Relaxed structures from a DFT study of RuCp2 adsorbed on TiN(111), with a full layer of F in the places of the next N

They can include metastable forms and reference structures, such as a clean host or a free molecule. Learned potentials proposed many of the starting structures, and made any amorphous part.

A slab (C10F12H10N36O12RuTi48), relaxed in r2SCAN+rVV10 with the first 48 atoms held:
129
Lattice="10.3475 0 0 -5.1737 8.9612 0 0 0 30" pbc="T T F"
O 1.725 0 5
O 6.898 0 5
O -0.862 1.494 5
O 4.311 1.494 5
O 1.725 2.987 5
O 6.898 2.987 5
O -0.862 4.481 5
O 4.311 4.481 5
O -3.449 5.974 5
O 1.725 5.974 5
O -0.862 7.468 5
O 4.311 7.468 5
Ti 3.449 0 5.95
Ti 8.623 0 5.95
Ti 0.862 1.494 5.95
Ti 6.036 1.494 5.95
Ti -1.725 2.987 5.95
Ti 3.449 2.987 5.95
Ti 0.862 4.481 5.95
Ti 6.036 4.481 5.95
Ti -1.725 5.974 5.95
Ti 3.449 5.974 5.95
Ti -4.311 7.468 5.95
Ti 0.862 7.468 5.95
N 0 0 7.17
N 5.174 0 7.17
N 2.587 1.494 7.17
N 7.761 1.494 7.17
N 0 2.987 7.17
N 5.174 2.987 7.17
N -2.587 4.481 7.17
N 2.587 4.481 7.17
N 0 5.974 7.17
N 5.174 5.974 7.17
N -2.587 7.468 7.17
N 2.587 7.468 7.17
Ti 1.725 0 8.389
Ti 6.898 0 8.389
Ti -0.862 1.494 8.389
Ti 4.311 1.494 8.389
Ti 1.725 2.987 8.389
Ti 6.898 2.987 8.389
Ti -0.862 4.481 8.389
Ti 4.311 4.481 8.389
Ti -3.449 5.974 8.389
Ti 1.725 5.974 8.389
Ti -0.862 7.468 8.389
Ti 4.311 7.468 8.389
N 3.447 0.006 9.625
N 8.623 0.001 9.617
N 0.869 1.494 9.624
N 6.039 1.498 9.634
N -1.727 2.993 9.624
N 3.449 2.988 9.617
N 0.865 4.485 9.635
N 6.042 4.482 9.624
N -1.724 5.975 9.617
N 3.447 5.98 9.625
N -4.309 7.472 9.634
N 0.868 7.469 9.625
Ti 10.334 0.013 10.872
Ti 2.596 1.508 10.873
Ti 7.78 1.488 10.871
Ti -0.007 2.974 10.866
Ti 5.16 3.001 10.87
Ti -2.578 4.495 10.874
Ti 2.606 4.476 10.872
Ti -0.014 5.988 10.872
Ti 5.167 5.961 10.868
Ti -2.568 7.463 10.87
Ti 2.595 7.482 10.872
Ti -0.007 8.949 10.868
N 9.484 1.492 12.03
N 4.311 4.479 12.031
N -0.863 7.466 12.032
N 1.73 0.01 12.114
N 4.3 1.499 12.093
N 1.736 2.981 12.094
N 6.904 2.997 12.113
N -0.872 4.487 12.093
N -3.439 5.967 12.092
N 1.731 5.984 12.114
N 4.301 7.474 12.093
N 1.736 8.956 12.093
Ti 8.651 0.049 13.175
Ti 0.799 1.521 13.178
Ti 6.021 1.473 13.17
Ti -1.668 2.946 13.178
Ti 3.482 3.035 13.176
Ti 0.849 4.457 13.17
Ti 5.973 4.505 13.181
Ti 3.503 5.935 13.179
Ti -1.699 6.025 13.176
Ti 6.026 7.444 13.17
Ti 0.802 7.495 13.178
Ti -1.672 8.918 13.181
F 2.59 1.499 14.348
F -2.583 4.485 14.35
F 7.741 1.503 14.432
F 5.194 2.977 14.434
F 2.571 4.495 14.432
F 0.021 5.967 14.431
F -2.605 7.479 14.435
F 2.59 7.474 14.354
F -5.156 8.949 14.432
F 5.187 0.02 14.478
F 0.013 3.007 14.476
F 5.185 5.995 14.479
H 0.879 0.906 16.511
H 8.048 2.727 16.514
H 2.217 3.261 16.478
H -0.941 5.07 16.478
C 1.19 1.478 17.372
C 1.899 2.718 17.355
C 8.386 3.285 17.374
C -1.248 4.523 17.355
Ru -0.025 3.009 18.338
C 0.972 1.113 18.735
C 8.183 2.913 18.738
C 2.119 3.119 18.708
C -1.01 4.916 18.708
H 2.634 4.012 19.028
H -0.498 5.811 19.026
H 0.468 0.223 19.079
H 7.669 2.03 19.084
C 1.546 2.127 19.561
C -1.577 3.921 19.562
H 1.55 2.139 20.64
H -1.567 3.932 20.641

A slab (C10F12H10N36O12RuTi48), relaxed in r2SCAN+rVV10 with the first 48 atoms held:
129
Lattice="10.3475 0 0 -5.1737 8.9612 0 0 0 30" pbc="T T F"
O 1.725 0 5
O 6.898 0 5
O -0.862 1.494 5
O 4.311 1.494 5
O 1.725 2.987 5
O 6.898 2.987 5
O -0.862 4.481 5
O 4.311 4.481 5
O -3.449 5.974 5
O 1.725 5.974 5
O -0.862 7.468 5
O 4.311 7.468 5
Ti 3.449 0 5.95
Ti 8.623 0 5.95
Ti 0.862 1.494 5.95
Ti 6.036 1.494 5.95
Ti -1.725 2.987 5.95
Ti 3.449 2.987 5.95
Ti 0.862 4.481 5.95
Ti 6.036 4.481 5.95
Ti -1.725 5.974 5.95
Ti 3.449 5.974 5.95
Ti -4.311 7.468 5.95
Ti 0.862 7.468 5.95
N 0 0 7.17
N 5.174 0 7.17
N 2.587 1.494 7.17
N 7.761 1.494 7.17
N 0 2.987 7.17
N 5.174 2.987 7.17
N -2.587 4.481 7.17
N 2.587 4.481 7.17
N 0 5.974 7.17
N 5.174 5.974 7.17
N -2.587 7.468 7.17
N 2.587 7.468 7.17
Ti 1.725 0 8.389
Ti 6.898 0 8.389
Ti -0.862 1.494 8.389
Ti 4.311 1.494 8.389
Ti 1.725 2.987 8.389
Ti 6.898 2.987 8.389
Ti -0.862 4.481 8.389
Ti 4.311 4.481 8.389
Ti -3.449 5.974 8.389
Ti 1.725 5.974 8.389
Ti -0.862 7.468 8.389
Ti 4.311 7.468 8.389
N 3.455 0.001 9.625
N 8.625 0.005 9.635
N 0.86 1.499 9.625
N 6.036 1.494 9.617
N -1.719 2.989 9.625
N 3.452 2.991 9.635
N 0.863 4.481 9.617
N 6.034 4.486 9.625
N -1.722 5.979 9.635
N 3.455 5.975 9.625
N -4.311 7.469 9.617
N 0.86 7.474 9.625
Ti 5.183 0.015 10.874
Ti 2.579 1.48 10.867
Ti 7.747 1.508 10.871
Ti 0.008 3.002 10.873
Ti 5.193 2.982 10.872
Ti 2.574 4.494 10.873
Ti 7.753 4.468 10.869
Ti 0.019 5.969 10.871
Ti 5.183 5.989 10.872
Ti -2.601 7.481 10.872
Ti 2.58 7.455 10.867
Ti -5.155 8.956 10.873
N 6.898 2.985 12.031
N 1.724 5.971 12.031
N -3.451 8.959 12.031
N 6.888 0.006 12.096
N -0.856 1.504 12.114
N 4.323 1.487 12.094
N 1.714 2.993 12.096
N -0.852 4.474 12.095
N 4.317 4.49 12.114
N 6.887 5.98 12.095
N -0.856 7.478 12.114
N 4.322 7.461 12.094
Ti 3.385 0.027 13.179
Ti 0.917 1.452 13.183
Ti 6.066 1.545 13.179
Ti 3.439 2.962 13.172
Ti 8.56 3.01 13.181
Ti 6.086 4.438 13.18
Ti 0.888 4.531 13.177
Ti -1.735 5.955 13.171
Ti 3.387 6.001 13.179
Ti 0.916 7.423 13.18
Ti -4.283 7.517 13.178
Ti 3.438 8.942 13.171
F 5.177 0.005 14.347
F 10.329 0.011 14.434
F 7.78 1.482 14.436
F 0.003 2.994 14.353
F 5.155 2.999 14.434
F 2.61 4.471 14.432
F -0.019 5.986 14.431
F 5.176 5.979 14.354
F -2.568 7.459 14.435
F 2.601 1.513 14.483
F -2.579 4.503 14.48
F 2.603 7.49 14.482
H -1.278 4.494 16.497
H 1.43 4.497 16.521
H -1.3 8.135 16.517
H 1.408 8.157 16.531
C -0.647 4.501 17.371
C 0.782 4.504 17.383
C -0.665 8.128 17.389
C 0.764 8.137 17.396
Ru 0.054 6.313 18.359
C -1.099 4.503 18.726
C 1.212 4.508 18.746
C -1.113 8.11 18.746
C 1.198 8.124 18.757
H -2.129 4.495 19.049
H 2.235 4.505 19.087
H -2.141 8.106 19.073
H 2.223 8.132 19.094
C 0.049 4.507 19.576
C 0.039 8.108 19.591
H 0.04 4.506 20.654
H 0.034 8.1 20.67

A slab (C10F12H10N36O12RuTi48), relaxed in r2SCAN+rVV10 with the first 48 atoms held:
129
Lattice="10.3475 0 0 -5.1737 8.9612 0 0 0 30" pbc="T T F"
O 1.725 0 5
O 6.898 0 5
O -0.862 1.494 5
O 4.311 1.494 5
O 1.725 2.987 5
O 6.898 2.987 5
O -0.862 4.481 5
O 4.311 4.481 5
O -3.449 5.974 5
O 1.725 5.974 5
O -0.862 7.468 5
O 4.311 7.468 5
Ti 3.449 0 5.95
Ti 8.623 0 5.95
Ti 0.862 1.494 5.95
Ti 6.036 1.494 5.95
Ti -1.725 2.987 5.95
Ti 3.449 2.987 5.95
Ti 0.862 4.481 5.95
Ti 6.036 4.481 5.95
Ti -1.725 5.974 5.95
Ti 3.449 5.974 5.95
Ti -4.311 7.468 5.95
Ti 0.862 7.468 5.95
N 0 0 7.17
N 5.174 0 7.17
N 2.587 1.494 7.17
N 7.761 1.494 7.17
N 0 2.987 7.17
N 5.174 2.987 7.17
N -2.587 4.481 7.17
N 2.587 4.481 7.17
N 0 5.974 7.17
N 5.174 5.974 7.17
N -2.587 7.468 7.17
N 2.587 7.468 7.17
Ti 1.725 0 8.389
Ti 6.898 0 8.389
Ti -0.862 1.494 8.389
Ti 4.311 1.494 8.389
Ti 1.725 2.987 8.389
Ti 6.898 2.987 8.389
Ti -0.862 4.481 8.389
Ti 4.311 4.481 8.389
Ti -3.449 5.974 8.389
Ti 1.725 5.974 8.389
Ti -0.862 7.468 8.389
Ti 4.311 7.468 8.389
N 3.45 0 9.618
N 8.621 0.006 9.625
N 0.865 1.498 9.635
N 6.042 1.495 9.625
N -1.724 2.988 9.617
N 3.447 2.993 9.625
N 0.868 4.482 9.625
N 6.039 4.486 9.636
N -1.727 5.98 9.626
N 3.449 5.975 9.617
N -4.305 7.469 9.625
N 0.864 7.472 9.636
Ti 5.16 0.015 10.872
Ti 2.606 1.489 10.871
Ti 7.769 1.509 10.872
Ti -0.014 3.001 10.873
Ti 5.167 2.974 10.868
Ti -2.568 4.475 10.871
Ti 2.595 4.496 10.872
Ti -0.007 5.96 10.867
Ti 5.159 5.988 10.871
Ti -2.579 7.483 10.876
Ti 2.606 7.463 10.873
Ti 5.166 8.948 10.867
N 4.311 1.492 12.03
N -0.863 4.478 12.029
N 4.31 7.466 12.029
N 6.903 0.011 12.114
N 9.474 1.5 12.096
N 1.731 2.998 12.114
N 6.91 2.981 12.095
N 4.301 4.489 12.096
N -3.444 5.984 12.115
N 1.735 5.967 12.095
N -0.873 7.474 12.096
N -3.438 8.954 12.095
Ti 3.478 0.054 13.182
Ti 0.852 1.471 13.171
Ti 5.972 1.52 13.18
Ti 3.503 2.945 13.179
Ti -1.695 3.04 13.179
Ti 0.797 4.505 13.181
Ti 6.025 4.46 13.173
Ti -1.669 5.929 13.183
Ti 3.478 6.027 13.178
Ti 0.85 7.446 13.172
Ti 5.969 7.494 13.184
Ti 3.501 8.918 13.179
F -2.584 7.47 14.315
F 2.567 1.518 14.436
F 7.763 1.499 14.355
F 0.021 2.974 14.44
F 2.591 4.485 14.355
F 7.742 4.489 14.44
F 5.188 5.96 14.437
F 2.568 7.48 14.441
F 0.028 8.953 14.436
F 0.002 0.029 14.482
F 5.185 3.008 14.487
F 0.018 5.994 14.485
H 1.308 0.641 17.04
H 4.001 0.481 17.078
H 5.495 7.093 17.137
C -3.808 7.365 17.145
C -1.859 8.609 17.115
C -3.285 8.694 17.095
H -2.77 5.381 17.233
C -2.704 6.458 17.197
H -0.495 6.833 17.196
C -1.499 7.227 17.178
Ru -2.652 7.749 18.95
H 3.958 0.637 20.7
H 1.267 0.8 20.658
C -1.902 8.766 20.723
C -3.328 8.853 20.701
C -2.75 6.617 20.809
H -0.541 6.99 20.826
H 5.451 7.255 20.757
C -1.545 7.384 20.79
C -3.852 7.525 20.754
H -2.816 5.542 20.861

A slab (C10F12H10N36O12RuTi48), relaxed in r2SCAN+rVV10 with the first 48 atoms held:
129
Lattice="10.3475 0 0 -5.1737 8.9612 0 0 0 30" pbc="T T F"
O 1.725 0 5
O 6.898 0 5
O -0.862 1.494 5
O 4.311 1.494 5
O 1.725 2.987 5
O 6.898 2.987 5
O -0.862 4.481 5
O 4.311 4.481 5
O -3.449 5.974 5
O 1.725 5.974 5
O -0.862 7.468 5
O 4.311 7.468 5
Ti 3.449 0 5.95
Ti 8.623 0 5.95
Ti 0.862 1.494 5.95
Ti 6.036 1.494 5.95
Ti -1.725 2.987 5.95
Ti 3.449 2.987 5.95
Ti 0.862 4.481 5.95
Ti 6.036 4.481 5.95
Ti -1.725 5.974 5.95
Ti 3.449 5.974 5.95
Ti -4.311 7.468 5.95
Ti 0.862 7.468 5.95
N 0 0 7.17
N 5.174 0 7.17
N 2.587 1.494 7.17
N 7.761 1.494 7.17
N 0 2.987 7.17
N 5.174 2.987 7.17
N -2.587 4.481 7.17
N 2.587 4.481 7.17
N 0 5.974 7.17
N 5.174 5.974 7.17
N -2.587 7.468 7.17
N 2.587 7.468 7.17
Ti 1.725 0 8.389
Ti 6.898 0 8.389
Ti -0.862 1.494 8.389
Ti 4.311 1.494 8.389
Ti 1.725 2.987 8.389
Ti 6.898 2.987 8.389
Ti -0.862 4.481 8.389
Ti 4.311 4.481 8.389
Ti -3.449 5.974 8.389
Ti 1.725 5.974 8.389
Ti -0.862 7.468 8.389
Ti 4.311 7.468 8.389
N 3.455 0.001 9.625
N 8.626 0.004 9.636
N 0.86 1.5 9.625
N 6.036 1.494 9.617
N -1.719 2.988 9.625
N 3.452 2.992 9.636
N 0.862 4.481 9.617
N 6.034 4.487 9.625
N -1.722 5.979 9.636
N 3.456 5.976 9.625
N -4.311 7.468 9.617
N 0.86 7.474 9.625
Ti 5.182 0.015 10.873
Ti 2.579 1.48 10.867
Ti 7.746 1.508 10.872
Ti 0.009 3.003 10.872
Ti 5.193 2.982 10.871
Ti 2.572 4.495 10.872
Ti 7.753 4.467 10.867
Ti 0.019 5.969 10.872
Ti 5.182 5.989 10.874
Ti -2.601 7.482 10.872
Ti 2.578 7.455 10.867
Ti -5.155 8.957 10.872
N 6.897 2.985 12.029
N 1.723 5.972 12.029
N -3.451 8.959 12.03
N 6.886 0.006 12.095
N -0.855 1.504 12.114
N 4.323 1.488 12.095
N 1.713 2.995 12.095
N -0.852 4.474 12.095
N 4.317 4.49 12.115
N 6.887 5.981 12.095
N -0.858 7.479 12.114
N 4.322 7.462 12.095
Ti 3.385 0.028 13.18
Ti 0.918 1.453 13.18
Ti 6.067 1.544 13.177
Ti 3.437 2.965 13.172
Ti 8.559 3.011 13.18
Ti 6.092 4.436 13.182
Ti 0.89 4.533 13.177
Ti -1.738 5.952 13.172
Ti 3.383 6.001 13.182
Ti 0.914 7.424 13.179
Ti -4.282 7.52 13.182
Ti 3.436 8.94 13.171
F 5.175 5.976 14.314
F 5.177 0.006 14.355
F 10.325 0.024 14.433
F 7.78 1.483 14.44
F 0.004 2.993 14.355
F 5.154 2.994 14.437
F 2.602 4.468 14.436
F -0.02 5.986 14.44
F -2.557 7.462 14.434
F 2.599 1.515 14.488
F -2.567 4.497 14.483
F 2.591 7.494 14.482
H -4.033 8.255 17.012
H -2.764 5.876 17.099
C 6.515 6.026 17.119
C 4.435 7.038 17.107
C 5.842 7.286 17.072
H 3.658 7.786 17.075
H 5.712 3.936 17.22
C 5.524 4.998 17.184
H 3.286 5.116 17.206
C 4.238 5.624 17.176
Ru 5.339 6.28 18.935
H -3.934 8.407 20.628
H -2.718 6.002 20.731
C 6.564 6.174 20.733
C 4.509 7.231 20.708
C 5.92 7.448 20.678
H 3.749 7.996 20.685
C 5.551 5.17 20.797
H 3.317 5.338 20.823
C 4.28 5.823 20.782
H 5.716 4.105 20.852

A slab (C10F12H10N36O12RuTi48), relaxed in r2SCAN+rVV10 with the first 48 atoms held:
129
Lattice="10.3475 0 0 -5.1737 8.9612 0 0 0 30" pbc="T T F"
O 1.725 0 5
O 6.898 0 5
O -0.862 1.494 5
O 4.311 1.494 5
O 1.725 2.987 5
O 6.898 2.987 5
O -0.862 4.481 5
O 4.311 4.481 5
O -3.449 5.974 5
O 1.725 5.974 5
O -0.862 7.468 5
O 4.311 7.468 5
Ti 3.449 0 5.95
Ti 8.623 0 5.95
Ti 0.862 1.494 5.95
Ti 6.036 1.494 5.95
Ti -1.725 2.987 5.95
Ti 3.449 2.987 5.95
Ti 0.862 4.481 5.95
Ti 6.036 4.481 5.95
Ti -1.725 5.974 5.95
Ti 3.449 5.974 5.95
Ti -4.311 7.468 5.95
Ti 0.862 7.468 5.95
N 0 0 7.17
N 5.174 0 7.17
N 2.587 1.494 7.17
N 7.761 1.494 7.17
N 0 2.987 7.17
N 5.174 2.987 7.17
N -2.587 4.481 7.17
N 2.587 4.481 7.17
N 0 5.974 7.17
N 5.174 5.974 7.17
N -2.587 7.468 7.17
N 2.587 7.468 7.17
Ti 1.725 0 8.389
Ti 6.898 0 8.389
Ti -0.862 1.494 8.389
Ti 4.311 1.494 8.389
Ti 1.725 2.987 8.389
Ti 6.898 2.987 8.389
Ti -0.862 4.481 8.389
Ti 4.311 4.481 8.389
Ti -3.449 5.974 8.389
Ti 1.725 5.974 8.389
Ti -0.862 7.468 8.389
Ti 4.311 7.468 8.389
N 3.455 0.001 9.625
N 8.626 0.005 9.636
N 0.86 1.5 9.625
N 6.036 1.494 9.617
N -1.719 2.988 9.625
N 3.452 2.992 9.636
N 0.863 4.481 9.617
N 6.034 4.487 9.626
N -1.722 5.979 9.636
N 3.455 5.976 9.626
N -4.311 7.468 9.618
N 0.86 7.474 9.625
Ti 5.182 0.015 10.872
Ti 2.579 1.481 10.868
Ti 7.746 1.508 10.873
Ti 0.009 3.003 10.872
Ti 5.193 2.982 10.872
Ti 2.572 4.495 10.872
Ti 7.753 4.468 10.868
Ti 0.019 5.969 10.872
Ti 5.182 5.99 10.875
Ti -2.601 7.482 10.873
Ti 2.579 7.455 10.867
Ti -5.155 8.957 10.872
N 6.897 2.986 12.03
N 1.723 5.973 12.03
N -3.451 8.959 12.031
N 6.886 0.006 12.095
N -0.856 1.505 12.114
N 4.323 1.488 12.097
N 1.714 2.995 12.095
N -0.852 4.474 12.096
N 4.318 4.491 12.116
N 6.887 5.981 12.096
N -0.859 7.478 12.114
N 4.322 7.462 12.097
Ti 3.385 0.027 13.181
Ti 0.918 1.454 13.179
Ti 6.067 1.544 13.178
Ti 3.437 2.967 13.173
Ti 8.558 3.012 13.181
Ti 6.092 4.437 13.183
Ti 0.891 4.532 13.178
Ti -1.739 5.953 13.173
Ti 3.384 6 13.184
Ti 0.913 7.425 13.179
Ti -4.281 7.519 13.183
Ti 3.436 8.941 13.171
F 5.177 5.975 14.322
F 5.176 0.006 14.356
F 10.327 0.027 14.43
F 7.781 1.483 14.441
F 0.003 2.994 14.356
F 5.155 2.995 14.438
F 2.602 4.467 14.438
F -0.019 5.986 14.439
F -2.559 7.46 14.437
F 2.599 1.515 14.487
F -2.569 4.5 14.486
F 2.587 7.496 14.479
H 3.799 8.22 16.968
H 2.902 5.681 17.148
C 4.411 7.337 17.07
C 5.839 7.306 17.12
H -3.853 8.162 17.064
C 6.247 5.942 17.247
C 3.936 5.992 17.164
C 5.071 5.13 17.275
H -3.082 5.587 17.301
H 5.044 4.053 17.353
Ru 5.036 6.493 18.974
H 3.722 8.569 20.556
H 2.747 6.061 20.738
C 5.731 7.592 20.721
C 4.306 7.667 20.656
H -3.935 8.428 20.679
C 3.79 6.339 20.753
C 4.896 5.443 20.877
H -3.247 5.833 20.939
C 6.096 6.218 20.858
H 4.835 4.37 20.975

A slab (C10F12H10N36O12RuTi48), relaxed in r2SCAN+rVV10 with the first 48 atoms held:
129
Lattice="10.3475 0 0 -5.1737 8.9612 0 0 0 30" pbc="T T F"
O 1.725 0 5
O 6.898 0 5
O -0.862 1.494 5
O 4.311 1.494 5
O 1.725 2.987 5
O 6.898 2.987 5
O -0.862 4.481 5
O 4.311 4.481 5
O -3.449 5.974 5
O 1.725 5.974 5
O -0.862 7.468 5
O 4.311 7.468 5
Ti 3.449 0 5.95
Ti 8.623 0 5.95
Ti 0.862 1.494 5.95
Ti 6.036 1.494 5.95
Ti -1.725 2.987 5.95
Ti 3.449 2.987 5.95
Ti 0.862 4.481 5.95
Ti 6.036 4.481 5.95
Ti -1.725 5.974 5.95
Ti 3.449 5.974 5.95
Ti -4.311 7.468 5.95
Ti 0.862 7.468 5.95
N 0 0 7.17
N 5.174 0 7.17
N 2.587 1.494 7.17
N 7.761 1.494 7.17
N 0 2.987 7.17
N 5.174 2.987 7.17
N -2.587 4.481 7.17
N 2.587 4.481 7.17
N 0 5.974 7.17
N 5.174 5.974 7.17
N -2.587 7.468 7.17
N 2.587 7.468 7.17
Ti 1.725 0 8.389
Ti 6.898 0 8.389
Ti -0.862 1.494 8.389
Ti 4.311 1.494 8.389
Ti 1.725 2.987 8.389
Ti 6.898 2.987 8.389
Ti -0.862 4.481 8.389
Ti 4.311 4.481 8.389
Ti -3.449 5.974 8.389
Ti 1.725 5.974 8.389
Ti -0.862 7.468 8.389
Ti 4.311 7.468 8.389
N 3.455 0.001 9.625
N 8.625 0.005 9.635
N 0.86 1.5 9.625
N 6.036 1.494 9.617
N -1.719 2.988 9.624
N 3.451 2.992 9.635
N 0.863 4.481 9.617
N 6.034 4.487 9.626
N -1.722 5.979 9.635
N 3.455 5.976 9.625
N -4.311 7.468 9.617
N 0.861 7.474 9.626
Ti 5.181 0.016 10.873
Ti 2.58 1.48 10.866
Ti 7.746 1.507 10.871
Ti 0.007 3.003 10.873
Ti 5.191 2.982 10.874
Ti 2.574 4.495 10.872
Ti 7.754 4.467 10.866
Ti 0.018 5.969 10.871
Ti 5.181 5.99 10.872
Ti -2.6 7.481 10.873
Ti 2.581 7.455 10.869
Ti -5.156 8.956 10.872
N 6.896 2.984 12.031
N 1.725 5.972 12.031
N -3.45 8.958 12.031
N 6.888 0.007 12.097
N -0.857 1.504 12.115
N 4.323 1.488 12.093
N 1.714 2.993 12.096
N -0.852 4.473 12.089
N 4.316 4.491 12.116
N 6.888 5.981 12.097
N -0.858 7.478 12.115
N 4.321 7.461 12.092
Ti 3.387 0.031 13.18
Ti 0.917 1.449 13.182
Ti 6.062 1.544 13.179
Ti 3.438 2.963 13.173
Ti 8.559 3.015 13.177
Ti 6.089 4.439 13.179
Ti 0.886 4.533 13.174
Ti -1.732 5.947 13.172
Ti 3.387 6.002 13.181
Ti 0.914 7.425 13.179
Ti -4.29 7.52 13.177
Ti 3.44 8.939 13.173
F 0.002 2.992 14.344
F 5.176 0.003 14.359
F 10.328 0.013 14.437
F 7.78 1.487 14.435
F 5.156 3.001 14.437
F 2.601 4.472 14.433
F -0.015 5.988 14.435
F 5.179 5.979 14.358
F -2.57 7.459 14.419
F 2.598 1.517 14.482
F -2.579 4.5 14.48
F 2.596 7.49 14.481
H -1.457 2.917 16.535
H 0.882 4.282 16.499
H -3.296 6.083 16.537
H -0.961 7.451 16.514
C -0.902 3.257 17.394
C 0.333 3.978 17.375
C -2.731 6.397 17.401
C -1.497 7.119 17.389
Ru -1.188 5.191 18.361
C 0.725 4.217 18.728
C -1.099 7.333 18.743
C -1.271 3.051 18.759
C -3.093 6.166 18.763
H 1.617 4.734 19.046
H 8.196 2.534 19.105
H 6.37 5.65 19.104
H -0.211 7.854 19.067
C -0.266 3.644 19.583
C -2.085 6.745 19.593
H -0.254 3.653 20.662
H -2.073 6.743 20.672

A slab (C10F12H10N36O12RuTi48), relaxed in rev-vdW-DF2 with the first 48 atoms held:
129
Lattice="10.362 0 0 -5.181 8.9737 0 0 0 30.042" pbc="T T F"
O 1.727 0 5.007
O 6.908 0 5.007
O -0.863 1.496 5.007
O 4.317 1.496 5.007
O 1.727 2.991 5.007
O 6.908 2.991 5.007
O -0.863 4.487 5.007
O 4.317 4.487 5.007
O -3.454 5.982 5.007
O 1.727 5.982 5.007
O -0.863 7.479 5.007
O 4.317 7.479 5.007
Ti 3.454 0 5.958
Ti 8.635 0 5.958
Ti 0.863 1.496 5.958
Ti 6.045 1.496 5.958
Ti -1.727 2.991 5.958
Ti 3.454 2.991 5.958
Ti 0.863 4.487 5.958
Ti 6.045 4.487 5.958
Ti -1.727 5.982 5.958
Ti 3.454 5.982 5.958
Ti -4.317 7.479 5.958
Ti 0.863 7.479 5.958
N 0 0 7.18
N 5.181 0 7.18
N 2.591 1.496 7.18
N 7.772 1.496 7.18
N 0 2.991 7.18
N 5.181 2.991 7.18
N -2.591 4.487 7.18
N 2.591 4.487 7.18
N 0 5.982 7.18
N 5.181 5.982 7.18
N -2.591 7.479 7.18
N 2.591 7.479 7.18
Ti 1.727 0 8.401
Ti 6.908 0 8.401
Ti -0.863 1.496 8.401
Ti 4.317 1.496 8.401
Ti 1.727 2.991 8.401
Ti 6.908 2.991 8.401
Ti -0.863 4.487 8.401
Ti 4.317 4.487 8.401
Ti -3.454 5.982 8.401
Ti 1.727 5.982 8.401
Ti -0.863 7.479 8.401
Ti 4.317 7.479 8.401
N 3.452 0.005 9.64
N 8.635 0.001 9.633
N 0.869 1.496 9.639
N 6.046 1.5 9.648
N -1.729 2.997 9.64
N 3.454 2.992 9.633
N 0.866 4.491 9.648
N 6.049 4.488 9.639
N -1.726 5.983 9.633
N 3.452 5.988 9.64
N -4.316 7.482 9.648
N 0.869 7.479 9.639
Ti 10.351 0.011 10.885
Ti 2.597 1.508 10.887
Ti 7.786 1.491 10.885
Ti -0.006 2.981 10.879
Ti 5.17 3.003 10.885
Ti -2.585 4.5 10.887
Ti 2.605 4.483 10.885
Ti -0.011 5.994 10.885
Ti 5.175 5.972 10.881
Ti -2.575 7.474 10.884
Ti 2.596 7.491 10.887
Ti -0.005 8.964 10.882
N 1.731 0.008 12.128
N 4.309 1.5 12.111
N 9.498 1.494 12.057
N 1.736 2.986 12.108
N 6.912 3 12.128
N -0.872 4.493 12.111
N 4.317 4.486 12.058
N -3.446 5.977 12.107
N 1.731 5.991 12.129
N -0.864 7.478 12.058
N 4.309 7.484 12.112
N 1.735 8.969 12.108
Ti 8.654 0.042 13.195
Ti 0.813 1.52 13.195
Ti 6.035 1.477 13.193
Ti -1.683 2.956 13.196
Ti 3.477 3.032 13.195
Ti 0.854 4.467 13.192
Ti 5.992 4.509 13.199
Ti 3.497 5.949 13.198
Ti -1.708 6.026 13.194
Ti 0.813 7.501 13.198
Ti 6.038 7.457 13.193
Ti -1.685 8.938 13.199
F 2.592 1.501 14.399
F -2.587 4.491 14.398
F 2.593 7.484 14.403
F 5.189 0.016 14.506
F 7.758 1.508 14.474
F 0.007 3.007 14.502
F 5.196 2.985 14.468
F 2.577 4.497 14.473
F 0.013 5.977 14.468
F 5.188 5.998 14.506
F -2.603 7.488 14.472
F -5.168 8.967 14.466
H 2.102 3.23 16.628
H -0.987 5.171 16.637
H 0.641 0.934 16.665
H 7.907 2.883 16.713
C 0.991 1.489 17.531
C 1.762 2.698 17.512
C -1.308 4.643 17.531
C 8.282 3.435 17.571
Ru -0.141 3.079 18.519
C 0.768 1.128 18.901
C 2.015 3.083 18.87
C 8.078 3.085 18.946
C -1.035 5.04 18.881
H 0.226 0.252 19.248
H 2.582 3.953 19.191
H -0.477 5.921 19.186
H 7.527 2.222 19.31
C 1.4 2.113 19.728
C -1.638 4.077 19.756
H 1.418 2.119 20.815
H -1.617 4.101 20.843
